Computed values

| compound | space group | functional | volume [Å³ per atom] |
|---|---|---|---|
| SnAg6Sr2 | P-3m1 | r2SCAN | 23 |